First-principles data

We ran revPBE on a (100) slab of tetragonal ordered AlP$_{0.8}$As$_{0.2}$ (space group I$\bar{4}$) (thickness t = 8.8 Å) and found that its electron affinity χ is 4.5 eV.